Simulation summary

ωB97M-V//ωB97X-D3(BJ) gives the gas-phase dissociation TiCp2Me2 → TiCp2Me + CH3 (remark: not checked against measurements) a 0 K bond dissociation energy of 1.64 eV.
scalar-relativistic r2SCAN predicts that a neutral Be atom interacting with a neutral Ba atom in vacuum (lowest electronic state found) has an E(next) − E(lowest) for the electron configurations found at R = 0.6 Å of 0.36 eV, an E(next) − E(lowest) for the electron configurations found at R = 0.7 Å of 0.33 eV, an E(next) − E(lowest) for the electron configurations found at R = 0.8 Å of 0.68 eV, an E(next) − E(lowest) for the electron configurations found at R = 0.9 Å of 0.52 eV, an E(next) − E(lowest) for the electron configurations found at R = 1 Å of 0.27 eV and an E(next) − E(lowest) for the electron configurations found at R = 1.1 Å of 0.12 eV.
DFT-r2SCAN predicts that rutile NbO<sub>2</sub> (space group P4<sub>2</sub>/mnm) (r2SCAN structure) (remark: the lattice has imaginary phonons at 295 K in one or more functionals) has a mean Fermi velocity v<sub>F</sub> of 4.91 ×10⁵ m/s.
PBE0-D3(BJ)//ωB97X-D3(BJ) predicts that the gas-phase dissociative electron attachment e⁻ + MoCl2(OMe) → MoCl2⁻ + OCH3 (remark: not checked against measurements) has a thermochemical threshold E<sub>th</sub>(0 K) of 1.34 eV.
DD-r2SCAN gives the Au-F pair (Au<sub>Si</sub>–F<sub>i</sub>) in Si (net spin 2 μB at charge 0 and 1 μB at charge -1) (remark: it has rearranged away from the named sites; the spin is unsure; one vibration describes it poorly; such values missed their lab check) a S (q = 0, from the q = -1 geometry) of 22, an effective phonon energy at charge 0, 0/-1 configuration coordinate of 10 meV, a S (q = -1, from the q = 0 geometry) of 20, an effective phonon energy at charge -1, 0/-1 configuration coordinate of 9 meV, an emission FWHM at 0 K for electron capture in charge state 0 of 0.05 eV and a FWHM at 0 K of the luminescence from hole capture by a centre of charge -1 of 0.06 eV.
scalar-relativistic CCSD(T) gives an isolated pair of neutral Y and Ru atoms (lowest electronic state found, relative to the separate atoms) (remark: not checked against measurements) an interatomic potential at 0.3 Å of 10323.8 eV, an interatomic potential at 0.5 Å of 2509.1 eV, an interatomic potential at 0.6 Å of 1404.7 eV, an interatomic potential at 0.7 Å of 842.2 eV, an interatomic potential at 0.8 Å of 512.1 eV and an interatomic potential at 0.9 Å of 306.7 eV.
HSE06 on r2SCAN geometries gives S-doped InAs (F-43m, 6.6×10²⁰ cm⁻³, 3.7% of As sites substituted) (periodic array of neutral dopants, at the undoped r2SCAN+rVV10 lattice, no spin-orbit coupling) (remark: not checked against measurements) an energy shift of the top of the valence band on doping, with the cores of the host atoms lined up of -0.073 eV, a band-unfolding weight of the VBM state of 96 %, a percentage contribution of sulfur to the valence band maximum (VBM) of 1.0 %, a ΔE<sub>C</sub> on doping (host-core aligned) of -0.161 eV, a Bloch character retained by the conduction band edge of 96 % and a CBM weight on S of 2.2 %.
r2SCAN+rVV10 gives an adatom of Au on free-standing monolayer arsenene (buckled honeycomb) a stable charge state at midgap Fermi level of 0.00 e.
harmonic transition-state theory on r2SCAN+rVV10//rev-vdW-DF2 gives the step RhCl(PF3)2* + H* → Rh(PF3)2* + HCl* on Rh(111) with a preadsorbed H coverage of 12.7 nm⁻² (1.57 nm² cell) (remark: the same calculation in rev-vdW-DF2 missed its lab check on clean surfaces' barriers; the slab's lower magnetic state isn't used; may be too fast, as any rise to the separated fragments isn't counted) a log₁₀(k<sub>1</sub>/s⁻¹), forward step, per site with θ = 1 for each adsorbed reactant, T = 200 °C of -1.6, a log₁₀(k<sub>1</sub>/s⁻¹), forward step, per site with θ = 1 for each adsorbed reactant, T = 300 °C of 1.1 and a log₁₀(k<sub>1</sub>/s⁻¹), forward step, per site with θ = 1 for each adsorbed reactant, T = 400 °C of 3.1.
DFT-HSE06 gives polar orthorhombic (Pca2_1) HfO<sub>2</sub>, La on 12.5% of cation sites, Ce on 6.25% of cation sites, compensating O vacancies on 3.12% of O sites (stress-free, one quasi-random Hf26La4Ce2O62 cell, single domain, axis 1 the long one and 3 along the polarization as counted from fluorite) (remark: not checked against measurements; the polar phase is strongly distorted) a second-order elastic constant C44 of 75 GPa, a second-order elastic constant C55 of 62 GPa and a second-order elastic constant C66 of 85 GPa.
r2SCAN+rVV10 predicts that a free-standing (011) slab of polar orthorhombic (Pca21) Hf<sub>0.5</sub>Zr<sub>0.5</sub>O<sub>2</sub> with 6 cation layers (polar axis c, Hf and Zr in alternate planes, with 1 × (OH⁻ added on the positive face and H⁺ added on the negative face) per 37 Å² cell) (remark: not checked against measurements) has a surface energy γ (mean of both faces, relative to the crystal and free H2O at 0 K) of 1.42 J m-2, an energy with respect to the bulk monoclinic (P21/c) phase and isolated H<sub>2</sub>O at 0 K of 591.4 meV per cation, a relative energy of the parent bulk polymorph, referenced to bulk monoclinic P21/c of 38.7 meV per cation and an adsorption energy ΔE<sub>ads</sub> of H<sub>2</sub>O on the bare slab, normalized per pair of surface charges added (negative if stabilizing) of -3.248 eV.
transition-state theory on rev-vdW-DF2//r2SCAN+rVV10 predicts that the reaction AlMe3 → AlMe2* + Me* (AlMe3 = trimethylaluminium) at a full inhibitor layer of acetic acid (bound by AcOH → C2H3O2* + ½ H2; 7.4 per nm²), less one molecule per cell, on bare tungsten(110) (1.48 nm² cell, gas at 10 Pa) (remark: not checked against measurements; from a constrained structure, not a true saddle; the inhibitors move aside, over an unknown barrier; the product can fall back, so it assumes a further step that takes 1 s; the true top may be higher; with estimated vibrations) has a log10 of the net turnover frequency in s⁻¹ at 150 °C, neglecting competing reactions of -28.2, a log10 of the net turnover frequency in s⁻¹ at 250 °C, neglecting competing reactions of -25.7 and a log10 of the net turnover frequency in s⁻¹ at 350 °C, neglecting competing reactions of -24.0.
TASK on r2SCAN+rVV10 geometries predicts that a shorted SrRuO<sub>3</sub>(001)/BaTiO<sub>3</sub>(001)/SrRuO<sub>3</sub>(001) MFM stack (tetragonal P4mm ferroelectric, SrO electrode termination) (17 cation planes thick, ending in TiO2, at -3% biaxial strain, cubic perovskite SrRuO3 strained to fit the film, abrupt single-domain model) (remark: the same calculation in HSE06 missed its lab check; sensitive to spin; carriers spilled into the film in r2SCAN+rVV10, so barriers and fields reflect a pinned band edge, not the interface) has an electron barrier height for polarization directed away from the interface of 1.67 eV, an n-type Schottky barrier with polarisation pointing towards the interface of 0.06 eV, a hole barrier Φ<sub>h</sub> at the interface with negative bound polarization charge of 1.02 eV and a Φ<sub>p</sub> (P pointing toward the interface) of 2.63 eV.
DFT-r2SCAN gives the antiphase boundary with (110) as its boundary plane in As1 Ga1 (space group F-43m) (after sliding sideways from the ideal structure, with 2×10²⁰ free holes per cm³) (remark: not checked against measurements) a planar fault energy of 466 mJ/m².
HSE06 on r2SCAN+rVV10 geometries predicts that t-phase Hf<sub>0.5</sub>Zr<sub>0.5</sub>O<sub>2</sub> (space group P42/nmc) with 6.25 cation% Si (clamped to the polar phase's (111) plane at -1% biaxial strain, in its own lowest orientation, one quasi-random Hf15Zr15Si2O64 cell) (remark: not checked against measurements; the tetragonal cell is distorted, and is tetragonal only on average) has a calculated energy gap (counting any defect levels) of 5.88 eV.
detailed balance with unit sticking on r2SCAN+rVV10//rev-vdW-DF2 predicts that Si-terminated NiSi<sub>2</sub>(111) with an adsorbed F atom (remark: the same calculation in rev-vdW-DF2 missed its lab check on binding energies) has a log10 of the rate constant for desorption in s⁻¹ at 200 °C of -41.9, a log10 of the rate constant for desorption in s⁻¹ at 300 °C of -32.0 and a log10 of the rate constant for desorption in s⁻¹ at 400 °C of -25.1.
BEEF-vdW on rescaled rev-vdW-DF2 geometries gives the NbSi<sub>2</sub>(10-12) slab with one P atom substituted at the Nb site 0.7 Å below its Si-terminated surface (P relaxes off the site) (remark: the same calculation in rev-vdW-DF2 missed its lab check on pure metals; reference state: metastable, as a structure with a displaced host atom lies lower) a segregation energy relative to the equivalent site 4.1 Å below the surface (negative if this site is favored) of -2.23 eV.
r2SCAN+rVV10 predicts that one Sr atom on a free-standing trigonal-prismatic (1H) WS<sub>2</sub> monolayer missing one S atom from its upper face (where it lands from above) (remark: this method missed its lab check) has an out-of-plane position relative to the sheet center plane of 2.74 Å.
ωB97X-D3(BJ) predicts that gaseous Ti(CF3)(OMe)3⁻ (doublet, anion of: trimethoxo(trifluoromethyl)titanium) has a largest oxygen–titanium–oxygen bond angle of 122 degrees.
r2SCAN+rVV10//rev-vdW-DF2 gives the reaction IrCl3* + Al* → IrCl2* + AlCl* on the Ir(111) surface (remark: the same calculation in rev-vdW-DF2 missed its lab check; a lower minimum lies just before the saddle; the top lies below the separated reactants or products) an activation energy E<sub>a</sub> (reference: reactants adsorbed separately) of -0.38 eV.
PBEsol + Landauer transport gives the bcc Mo(110) / 9 atomic planes of O-terminated monoclinic MoO2(010) / bcc Mo(110) junction (listed from the bottom up, matched at 12:3:12 surface cells, strained by up to 2.8%, each crystal's close-packed rows turned from the last one's by 12° then 12°) (remark: the same calculation in r2SCAN missed its lab check on sharp joins of pure metals; an idealized interface; a layer is distorted or partly rebuilt; its magnetic state is unsure; a lower structure may exist) a resistance–area product (RA) of 3.63 fΩ m², a mean electron reflectance of 81.6 % and a conductance per area from the Landauer formula of 0.2245 ×10¹⁵ S/m².
HSE06 at r2SCAN's lattice gives the H-H pair (H<sub>i</sub>–H<sub>i</sub>) in m-HfO<sub>2</sub> (charge 0, C1 symmetry, local vibrational mode: the 2nd highest of 4, a rattling of H2 mixed with its rotation, which is far from harmonic) a harmonic frequency of 1268 cm-1.
RPBE ΔSCF on r2SCAN+rVV10 geometries gives a C atom (bonded to 3 C and N) of intact adsorbed tBuNH2 on adsorbate-free CoSi<sub>2</sub>(111) cut to expose an intact Si-Co-Si sandwich layer (coverage 0.91 per nm²) (remark: its lab check passed, but had no case like this) a C 1s core-electron binding energy (CEBE) from E<sub>F</sub> on a scale anchored to one measured line of 286.62 eV.
optB88-vdW//r2SCAN+rVV10 gives bis(tert-butylimido)bis(dimethylamido)molybdenum adsorbed on a full inhibitor layer of (dimethylamino)trimethylsilane (bound by SiMe3(NMe2) + H* → SiC3H9* + C2H7N; 2.7 per nm²), less one molecule per cell, on a-Al<sub>2</sub>O<sub>3</sub> with a surface OH coverage of 7.2 per nm² (1.11 nm² cell) (remark: not checked against measurements; crowded by its periodic images; one patch of a glass that a learned potential made; the slab has a lower form) an E<sub>ads</sub> of the molecule (negative = bound) of -1.51 eV.
r2SCAN+rVV10 gives single Re atom on freestanding monolayer 1H-MoS<sub>2</sub> with a V_Mo defect (remark: not checked against measurements; the atom falls into the opening, which then holds it; leaving the opening costs more) a penetration barrier through the sheet from the landing site of 0.00 eV.
transition-state theory on HSE06-D3(BJ)//r2SCAN+rVV10 predicts that the reaction O-H* + HfCp2Me2 → O-Hf(C5H5)2Me* + CH4 (HfCp2Me2 = bis(cyclopentadienyl)dimethylhafnium) on beta-Si<sub>3</sub>N<sub>4</sub> (0001) with 6.0 OH and 6.0 NH groups per nm² (1.50 nm² cell, gas at 10 Pa) (remark: not checked against measurements; the slab has a lower form) has a −k<sub>B</sub> d ln k<sub>des</sub>/d(1/T) of the gaseous product at 250 °C of 0.08 eV and a decadic logarithm of the rate constant for release of the gaseous product from the surface in s⁻¹ at 250 °C of 12.5.
CCSD(T)//ωB97X-D3(BJ) gives gaseous Mo(CNMe) (name: (methyl isocyanide)molybdenum) (remark: not checked against measurements) a vertical detachment energy of the anion of 0.97 eV.
DFT-r2SCAN gives Si–vacancy pair on the Zr sublattice in Si1 Zr2 (space group I4/mcm) (remark: not checked against measurements; its lowest form is Si vacancy plus 2 × Si on Zr's site; uses lower magnetic states in which it wasn't relaxed) an E<sub>b</sub> (energy released on pairing) for Si vacancy and 2 × Si on Zr's site of 1.83 eV.
optB88-vdW//rev-vdW-DF2 predicts that NH3 adsorbed on Ru(0001) precovered with 1.3 chd per nm² (1.59 nm² cell, chd: 1,3-cyclohexadiene) (remark: the same calculation in rev-vdW-DF2 missed its lab check on clean surfaces; the search may have missed a lower arrangement of the layer; the clean surface's cell may differ in width) has an E<sub>ads</sub> − E<sub>ads</sub>(clean surface), positive if weaker of 0.19 eV.
rev-vdW-DF2//r2SCAN+rVV10 gives the removal of one surface atom as TiBr4(g) on pristine rutile TiO<sub>2</sub>(110) after substitution of 2 Br for each of 5.2 O/nm² (1.15 nm² cell) (remark: not checked against measurements; a rebuilt layer, which a real surface needn't reach; an upper bound; sensitive to the slab's thickness) a lowest-energy removal cost among the sites examined, any ligands taken off the surface of 1.54 eV.
PBE0-D3(BJ) gives the gas-phase reaction GeMe3(NEtMe) → GeMe3 + NEtMe an initial-state Ge-N bond length for the ligand that is lost of 1.849 Å, a summed Wiberg-Mayer bond order to the departing ligand of 0.84, a relaxed bond stiffness (inverse compliance) of the bond being cleaved of 307 N/m, a total Bader charge of the departing ligand in the reactant complex of -0.56 e and a vertical electronic dissociation energy (unrelaxed fragments) of 321 kJ mol⁻¹.
transition-state theory on r2SCAN+rVV10 gives the reaction Si-N + NH3 → Si-NH2 + H-N of one molecule with one Si-N bond in SiN:H (Si-rich, amorphous, H content 13 at.%, model Si<sub>52</sub>N<sub>56</sub>H<sub>16</sub>) (at one 1.71 Å bond picked as typical, with the attacked Si bonded to 1 H and 3 N, and the leaving N to 3 Si at angles of 115° and 118° to the bond) (remark: not checked against measurements; the glass is a bond-switching model; other bonds change too; includes the molecule's move from another atom, where it may react more easily; the attacked bond doesn't fully break; no tunnelling or back reaction) a log10 of the frequency factor in s⁻¹ at 25 °C, zero-point term included of 14.8, a log10(k/s⁻¹) at 400 °C, with the molecule already next to the bond of -4.0, a log10 of the frequency factor in s⁻¹ at 400 °C, zero-point term included of 13.8, a log10(k/s⁻¹) at 900 °C, with the molecule already next to the bond of 3.3 and a log10 of the frequency factor in s⁻¹ at 900 °C, zero-point term included of 13.5.